Relaxed structures from a DFT study of Cu on Si's site at the Lomer edge dislocation in Si (Fd-3m)

They can include metastable forms and reference structures, such as a clean host or a free molecule. Learned potentials proposed many of the starting structures, and made any amorphous part.

The defect in the dipole's cell (CuSi559, net moment 1 μB), relaxed in r2SCAN:
560
Lattice="19.118 -19.3038 -1.9265 19.1181 19.3038 1.9234 0 0 15.3992" pbc="T T T"
Si 19.191 -17.247 -0.002
Si 21.21 -15.866 -0.002
Si 17.381 -15.842 -0.002
Si 15.885 -11.68 -0.002
Si 19.622 -11.74 -0.002
Si 23.466 -11.734 -0.002
Si 12.111 -11.564 -0.006
Si 25.448 -10.372 -0.002
Si 14.037 -10.298 -0.005
Si 17.777 -10.318 -0.002
Si 21.547 -10.347 -0.003
Si 8.273 -6.468 0
Si 12.112 -6.473 -0.002
Si 15.827 -6.307 -0.002
Si 19.534 -6.192 -0.001
Si 23.4 -6.169 -0.002
Si 27.356 -6.043 -0.001
Si 31.28 -6.044 -0.001
Si 10.194 -5.235 -0.001
Si 6.491 -5.017 0
Si 13.897 -5.023 -0.001
Si 17.582 -4.813 -0.003
Si 21.401 -4.806 -0.003
Si 25.296 -4.746 -0.001
Si 33.336 -4.74 -0.001
Si 29.321 -4.585 0
Si 9.008 -1.239 -0.001
Si 11.391 -1.239 -0.001
Si 5.409 -0.761 0
Si 14.992 -0.761 -0.004
Si 1.534 -0.705 -0.001
Si 18.879 -0.691 -0.011
Si 35.893 -0.663 -0.004
Si 22.766 -0.636 -0.026
Si 26.692 -0.6 0.019
Si 31.945 -0.543 -0.004
Si 18.844 -18.59 1.923
Si 17.572 -14.485 1.923
Si 21.39 -14.495 1.923
Si 19.525 -13.107 1.923
Si 23.393 -13.136 1.923
Si 15.819 -12.992 1.923
Si 10.183 -9.022 1.918
Si 14.044 -9.012 1.921
Si 17.78 -8.982 1.923
Si 21.55 -8.956 1.923
Si 25.45 -8.938 1.923
Si 29.315 -8.933 1.923
Si 12.117 -7.754 1.92
Si 8.263 -7.741 1.926
Si 15.889 -7.623 1.922
Si 19.627 -7.56 1.923
Si 23.47 -7.572 1.923
Si 27.379 -7.49 1.923
Si 10.198 -3.988 1.923
Si 6.586 -3.715 1.924
Si 13.809 -3.721 1.923
Si 17.4 -3.451 1.919
Si 21.231 -3.42 1.912
Si 25.178 -3.346 1.923
Si 33.462 -3.34 1.922
Si 29.329 -3.131 1.932
Si 8.51 -2.473 1.924
Si 11.887 -2.474 1.923
Si 4.987 -2.094 1.925
Si 15.409 -2.097 1.922
Si 19.212 -2.041 1.916
Si 23.083 -2.006 1.913
Si 35.565 -2.017 1.922
Si 27.094 -1.925 1.939
Si 31.566 -1.896 1.924
Si 7.939 1.897 1.924
Si 12.457 1.895 1.924
Si 3.934 2.024 1.924
Si 16.463 2.022 1.922
Si 20.325 2.057 1.92
Si 24.119 2.064 1.879
Si 34.511 2.101 1.921
Si 27.612 2.473 1.918
Si 30.99 2.477 1.918
Si 10.197 3.109 1.924
Si 6.042 3.343 1.924
Si 14.353 3.341 1.923
Si 18.304 3.438 1.921
Si 22.137 3.457 1.9
Si 25.687 3.713 1.923
Si 32.913 3.722 1.92
Si 29.299 3.989 1.922
Si 8.258 7.48 1.924
Si 12.134 7.479 1.924
Si 16.042 7.569 1.924
Si 19.872 7.58 1.934
Si 23.61 7.643 1.935
Si 27.355 7.728 1.911
Si 10.196 8.922 1.924
Si 14.061 8.931 1.924
Si 17.951 8.967 1.93
Si 21.718 8.998 1.927
Si 25.454 9.022 1.926
Si 29.292 8.997 1.914
Si 23.681 13.001 1.924
Si 16.111 13.139 1.926
Si 19.975 13.115 1.925
Si 18.11 14.502 1.924
Si 21.927 14.493 1.924
Si 19.194 -17.247 3.848
Si 21.211 -15.866 3.848
Si 17.384 -15.841 3.848
Si 15.889 -11.678 3.849
Si 19.623 -11.739 3.848
Si 23.466 -11.734 3.848
Si 12.12 -11.557 3.849
Si 25.448 -10.373 3.848
Si 14.044 -10.293 3.849
Si 17.78 -10.316 3.85
Si 21.548 -10.346 3.848
Si 8.277 -6.465 3.849
Si 12.11 -6.479 3.848
Si 15.827 -6.308 3.847
Si 19.536 -6.186 3.844
Si 23.399 -6.168 3.847
Si 27.355 -6.042 3.849
Si 10.198 -5.233 3.849
Si 6.493 -5.017 3.849
Si 13.895 -5.027 3.848
Si 17.581 -4.811 3.845
Si 21.405 -4.796 3.843
Si 25.293 -4.745 3.848
Si 33.335 -4.738 3.848
Si 9.007 -1.24 3.849
Si 11.389 -1.242 3.849
Si 5.41 -0.761 3.85
Si 14.984 -0.764 3.848
Si 1.537 -0.705 3.85
Si 18.859 -0.706 3.847
Si 22.732 -0.665 3.844
Si 35.899 -0.663 3.847
Si 26.673 -0.555 3.845
Si 31.956 -0.543 3.847
Si 7.546 0.547 3.849
Si 12.849 0.546 3.849
Si 3.602 0.671 3.85
Si 16.793 0.669 3.848
Si 20.668 0.715 3.846
Si 24.541 0.763 3.84
Si 34.09 0.768 3.847
Si 28.117 1.244 3.845
Si 30.499 1.246 3.846
Si 10.197 4.57 3.849
Si 6.168 4.741 3.849
Si 14.225 4.738 3.849
Si 18.119 4.806 3.847
Si 21.937 4.808 3.837
Si 25.6 5.02 3.847
Si 33.009 5.024 3.846
Si 29.304 5.236 3.846
Si 8.232 6.033 3.849
Si 12.161 6.032 3.849
Si 16.117 6.165 3.849
Si 19.984 6.194 3.845
Si 23.678 6.314 3.848
Si 27.382 6.469 3.847
Si 31.225 6.472 3.846
Si 23.613 11.689 3.849
Si 18.289 15.874 3.848
Si 22.117 15.85 3.848
Si 20.306 17.256 3.848
Si 31.281 -6.046 3.851
Si 29.323 -4.587 3.853
Si 21.722 10.33 3.852
Si 25.457 10.303 3.852
Si 14.061 10.365 3.85
Si 17.954 10.354 3.854
Si 16.036 11.738 3.852
Si 19.876 11.749 3.851
Si 12.135 11.814 3.85
Si 18.844 -18.59 5.773
Si 17.572 -14.485 5.774
Si 21.39 -14.496 5.773
Si 19.525 -13.107 5.773
Si 23.393 -13.137 5.773
Si 15.819 -12.992 5.774
Si 10.184 -9.021 5.78
Si 14.045 -9.01 5.776
Si 17.783 -8.976 5.774
Si 21.549 -8.955 5.773
Si 25.449 -8.937 5.773
Si 29.316 -8.933 5.773
Si 12.118 -7.752 5.778
Si 8.263 -7.74 5.773
Si 15.891 -7.619 5.775
Si 19.631 -7.552 5.773
Si 23.469 -7.57 5.773
Si 27.378 -7.49 5.773
Si 10.197 -3.989 5.775
Si 6.585 -3.716 5.774
Si 13.806 -3.723 5.773
Si 17.394 -3.457 5.773
Si 21.222 -3.431 5.773
Si 25.17 -3.345 5.772
Si 33.462 -3.34 5.773
Si 29.319 -3.119 5.772
Si 8.508 -2.473 5.774
Si 11.886 -2.475 5.775
Si 4.987 -2.094 5.775
Si 15.405 -2.099 5.773
Si 19.204 -2.05 5.773
Si 23.068 -2.019 5.773
Si 35.566 -2.017 5.772
Si 27.066 -1.899 5.772
Si 31.566 -1.895 5.772
Si 7.939 1.897 5.774
Si 12.455 1.895 5.774
Si 3.935 2.024 5.774
Si 16.458 2.021 5.774
Si 20.317 2.055 5.773
Si 24.108 2.094 5.773
Si 34.515 2.101 5.772
Si 27.618 2.476 5.772
Si 30.997 2.479 5.772
Si 10.197 3.109 5.774
Si 6.043 3.343 5.774
Si 14.351 3.341 5.774
Si 18.299 3.437 5.774
Si 22.125 3.462 5.773
Si 25.697 3.721 5.773
Si 32.918 3.724 5.772
Si 29.306 3.991 5.772
Si 8.258 7.48 5.774
Si 12.135 7.479 5.774
Si 16.043 7.567 5.774
Si 19.885 7.559 5.773
Si 23.61 7.626 5.773
Si 27.374 7.745 5.773
Si 10.197 8.921 5.774
Si 14.063 8.929 5.774
Si 17.96 8.955 5.774
Si 21.723 8.989 5.773
Si 25.454 9.013 5.773
Si 29.305 9.01 5.773
Si 23.682 13.003 5.773
Si 16.109 13.142 5.774
Si 19.975 13.118 5.773
Si 18.11 14.504 5.773
Si 21.928 14.495 5.773
Si 19.192 -17.247 7.699
Si 21.21 -15.866 7.698
Si 17.381 -15.842 7.698
Si 15.886 -11.678 7.699
Si 19.621 -11.74 7.698
Si 23.465 -11.734 7.697
Si 12.111 -11.563 7.703
Si 25.448 -10.373 7.697
Si 14.038 -10.297 7.701
Si 17.778 -10.316 7.697
Si 21.547 -10.347 7.698
Si 8.274 -6.467 7.699
Si 12.113 -6.472 7.7
Si 15.829 -6.305 7.701
Si 19.537 -6.185 7.702
Si 23.399 -6.167 7.698
Si 27.355 -6.042 7.696
Si 31.282 -6.046 7.694
Si 10.195 -5.234 7.7
Si 6.491 -5.017 7.699
Si 13.898 -5.022 7.701
Si 17.583 -4.809 7.702
Si 21.405 -4.795 7.703
Si 25.294 -4.745 7.697
Si 33.337 -4.74 7.696
Si 29.323 -4.587 7.692
Si 9.007 -1.24 7.699
Si 11.389 -1.241 7.7
Si 5.41 -0.762 7.7
Si 14.984 -0.765 7.699
Si 1.537 -0.705 7.7
Si 18.859 -0.706 7.7
Si 22.732 -0.664 7.703
Si 35.899 -0.664 7.697
Si 26.673 -0.555 7.699
Si 31.957 -0.543 7.697
Si 7.546 0.547 7.699
Si 12.849 0.546 7.699
Si 3.602 0.67 7.7
Si 16.793 0.669 7.699
Si 20.668 0.715 7.701
Si 24.541 0.763 7.705
Si 34.09 0.768 7.697
Si 28.118 1.244 7.698
Si 30.499 1.246 7.698
Si 10.197 4.57 7.699
Si 6.168 4.74 7.699
Si 14.225 4.738 7.7
Si 18.12 4.806 7.7
Si 21.938 4.809 7.709
Si 25.601 5.021 7.698
Si 33.009 5.024 7.698
Si 29.304 5.236 7.699
Si 8.233 6.032 7.699
Si 12.161 6.031 7.699
Si 16.117 6.165 7.7
Si 19.984 6.194 7.702
Si 23.678 6.314 7.698
Si 27.383 6.469 7.699
Si 31.224 6.471 7.698
Si 21.722 10.331 7.694
Si 25.457 10.303 7.694
Si 14.063 10.363 7.699
Si 17.954 10.354 7.694
Si 16.036 11.738 7.696
Si 19.877 11.75 7.696
Si 23.613 11.689 7.696
Si 12.138 11.809 7.699
Si 22.117 15.85 7.698
Si 18.289 15.873 7.699
Si 20.307 17.255 7.698
Si 18.84 -18.591 9.623
Si 17.566 -14.486 9.623
Si 21.387 -14.496 9.623
Si 19.521 -13.108 9.623
Si 23.391 -13.137 9.622
Si 15.812 -12.992 9.624
Si 10.184 -9.015 9.625
Si 14.044 -9.009 9.624
Si 17.78 -8.981 9.623
Si 21.55 -8.956 9.622
Si 25.45 -8.938 9.622
Si 29.315 -8.932 9.622
Si 8.259 -7.741 9.624
Si 12.118 -7.75 9.624
Si 15.89 -7.621 9.624
Si 19.627 -7.56 9.623
Si 23.47 -7.572 9.622
Si 27.379 -7.49 9.622
Si 10.197 -3.988 9.624
Si 6.585 -3.716 9.624
Si 13.81 -3.718 9.625
Si 17.401 -3.45 9.628
Si 21.232 -3.419 9.634
Si 25.178 -3.346 9.622
Si 33.463 -3.341 9.622
Si 29.33 -3.131 9.613
Si 8.509 -2.473 9.624
Si 11.887 -2.474 9.625
Si 4.986 -2.094 9.625
Si 15.41 -2.095 9.626
Si 19.213 -2.04 9.631
Si 23.084 -2.005 9.634
Si 35.566 -2.018 9.622
Si 27.094 -1.926 9.605
Si 31.567 -1.897 9.621
Si 7.939 1.897 9.624
Si 12.457 1.895 9.625
Si 3.934 2.023 9.625
Si 16.463 2.022 9.625
Si 20.325 2.057 9.628
Si 34.512 2.1 9.622
Si 27.612 2.473 9.625
Si 30.991 2.477 9.626
Si 10.197 3.109 9.625
Si 6.042 3.343 9.624
Si 14.353 3.341 9.625
Si 18.304 3.438 9.627
Si 22.137 3.457 9.646
Si 25.688 3.714 9.622
Si 32.913 3.722 9.624
Si 29.3 3.988 9.623
Si 8.258 7.48 9.624
Si 12.135 7.479 9.624
Si 16.042 7.568 9.624
Si 19.872 7.58 9.613
Si 23.61 7.644 9.611
Si 27.355 7.729 9.634
Si 10.196 8.921 9.624
Si 14.062 8.929 9.624
Si 17.951 8.968 9.618
Si 21.718 8.998 9.619
Si 25.454 9.023 9.62
Si 29.293 8.997 9.631
Si 23.681 13.002 9.622
Si 16.111 13.139 9.623
Si 19.975 13.115 9.622
Si 18.11 14.502 9.623
Si 21.927 14.494 9.623
Si 24.12 2.066 9.666
Si 19.18 -17.246 11.548
Si 21.203 -15.866 11.547
Si 17.364 -15.842 11.547
Si 15.886 -11.679 11.548
Si 19.622 -11.74 11.547
Si 23.466 -11.734 11.547
Si 12.113 -11.559 11.548
Si 25.448 -10.372 11.547
Si 14.039 -10.295 11.548
Si 17.777 -10.318 11.548
Si 21.547 -10.347 11.547
Si 8.273 -6.466 11.549
Si 12.112 -6.473 11.549
Si 15.827 -6.307 11.549
Si 19.534 -6.192 11.547
Si 23.4 -6.169 11.546
Si 27.356 -6.043 11.546
Si 31.28 -6.044 11.546
Si 10.194 -5.234 11.549
Si 6.491 -5.016 11.549
Si 13.897 -5.023 11.549
Si 17.582 -4.813 11.549
Si 21.401 -4.805 11.548
Si 25.296 -4.746 11.546
Si 33.336 -4.74 11.547
Si 29.321 -4.585 11.545
Si 9.008 -1.239 11.549
Si 5.409 -0.761 11.55
Si 1.534 -0.705 11.55
Si 35.893 -0.664 11.547
Si 26.694 -0.601 11.526
Si 31.945 -0.544 11.548
Si 7.546 0.547 11.549
Si 12.855 0.546 11.549
Si 3.6 0.67 11.55
Si 34.081 0.766 11.546
Si 28.1 1.231 11.549
Si 30.481 1.245 11.55
Si 10.197 4.571 11.549
Si 6.167 4.741 11.549
Si 14.227 4.739 11.55
Si 21.902 4.855 11.545
Si 33 5.025 11.548
Si 8.232 6.033 11.549
Si 12.161 6.032 11.55
Si 19.962 6.227 11.538
Si 23.662 6.337 11.534
Si 21.721 10.33 11.546
Si 25.453 10.302 11.547
Si 14.061 10.366 11.548
Si 17.954 10.354 11.547
Si 16.036 11.738 11.548
Si 19.876 11.749 11.547
Si 23.611 11.69 11.547
Si 12.135 11.814 11.548
Si 22.117 15.849 11.548
Si 18.289 15.872 11.549
Si 20.306 17.255 11.548
Si 11.391 -1.24 11.55
Si 14.993 -0.76 11.551
Si 18.88 -0.69 11.559
Si 22.767 -0.634 11.575
Si 16.806 0.671 11.551
Si 20.701 0.727 11.559
Si 24.645 0.737 11.597
Si 18.122 4.811 11.552
Si 25.546 4.989 11.563
Si 29.279 5.227 11.553
Si 16.117 6.166 11.55
Si 27.349 6.444 11.564
Si 31.207 6.463 11.552
Si 18.84 -18.591 13.473
Si 17.566 -14.486 13.472
Si 21.387 -14.496 13.472
Si 19.521 -13.108 13.472
Si 23.391 -13.137 13.472
Si 15.812 -12.993 13.472
Si 10.184 -9.016 13.472
Si 14.044 -9.01 13.472
Si 17.781 -8.981 13.473
Si 21.55 -8.956 13.472
Si 25.45 -8.937 13.472
Si 29.315 -8.932 13.472
Si 8.259 -7.741 13.474
Si 12.119 -7.75 13.473
Si 15.89 -7.622 13.473
Si 19.628 -7.56 13.472
Si 23.471 -7.571 13.472
Si 27.379 -7.489 13.472
Si 10.197 -3.989 13.474
Si 6.585 -3.715 13.474
Si 13.809 -3.72 13.473
Si 17.398 -3.455 13.473
Si 21.226 -3.435 13.472
Si 25.177 -3.351 13.472
Si 33.461 -3.342 13.472
Si 29.322 -3.129 13.472
Si 8.509 -2.472 13.474
Si 11.887 -2.475 13.474
Si 4.986 -2.095 13.475
Si 15.409 -2.098 13.473
Si 19.211 -2.05 13.473
Si 23.072 -2.028 13.473
Si 35.564 -2.019 13.472
Si 27.086 -1.92 13.472
Si 31.563 -1.9 13.472
Si 7.94 1.897 13.474
Si 12.471 1.897 13.474
Si 3.93 2.024 13.474
Si 16.505 2.031 13.474
Cu 23.967 1.961 13.471
Si 20.457 2.101 13.474
Si 34.485 2.103 13.471
Si 27.501 2.44 13.471
Si 30.942 2.492 13.472
Si 10.203 3.111 13.474
Si 6.041 3.343 13.474
Si 14.374 3.343 13.474
Si 18.364 3.444 13.474
Si 22.273 3.575 13.473
Si 25.51 3.63 13.471
Si 32.88 3.725 13.471
Si 29.21 3.974 13.472
Si 8.258 7.481 13.474
Si 12.134 7.48 13.474
Si 16.041 7.57 13.474
Si 19.873 7.578 13.473
Si 23.605 7.633 13.473
Si 27.359 7.74 13.473
Si 10.196 8.922 13.474
Si 14.06 8.932 13.474
Si 17.951 8.967 13.474
Si 21.719 8.997 13.473
Si 25.447 9.019 13.473
Si 29.297 9.005 13.472
Si 23.68 13.001 13.473
Si 16.11 13.139 13.474
Si 19.974 13.115 13.473
Si 18.11 14.502 13.473
Si 21.927 14.494 13.473
Si 24.642 0.736 15.346
Si 7.546 0.547 15.399
Si 12.854 0.546 15.398
Si 3.6 0.671 15.399
Si 16.805 0.671 15.396
Si 20.701 0.726 15.388
Si 34.081 0.766 15.397
Si 28.099 1.23 15.394
Si 30.48 1.245 15.394
Si 10.197 4.571 15.398
Si 6.167 4.741 15.398
Si 14.227 4.74 15.398
Si 18.122 4.811 15.396
Si 21.902 4.855 15.401
Si 25.545 4.987 15.38
Si 32.999 5.024 15.395
Si 29.279 5.227 15.391
Si 8.232 6.033 15.398
Si 12.161 6.032 15.398
Si 16.116 6.167 15.398
Si 19.963 6.226 15.408
Si 23.662 6.337 15.412
Si 27.348 6.443 15.381
Si 31.207 6.462 15.391
Si 21.721 10.33 15.399
Si 25.453 10.302 15.398
Si 14.061 10.366 15.399
Si 17.954 10.354 15.401
Si 16.036 11.738 15.4
Si 19.876 11.749 15.399
Si 23.611 11.69 15.398
Si 12.135 11.814 15.399
Si 22.116 15.849 15.398
Si 18.289 15.872 15.399
Si 20.306 17.254 15.398
